Calculated properties

Intact adsorbed BCl3 on hydroxylated m-HfO$_2$(001) slab with 7.6 bridge-bonded OH per nm² of surface (surface concentration Γ = 0.95 nm⁻²) was studied in r2SCAN on r2SCAN+rVV10 geometries, where its vacuum-level shift upon adsorption (vs. the adsorbate-free surface) equals 0.65 eV.